rev-vdW-DF2 predicts that Mo₂WTaS₈ in Cm, No. 8 (under biaxial strain of -3.6% in the (100) plane) has a cell volume per atom of 17 Å3/atom.
PBEsol gives Cu6Ge in R-3m (at 6 GPa) a cell volume per atom of 11 Å3/atom.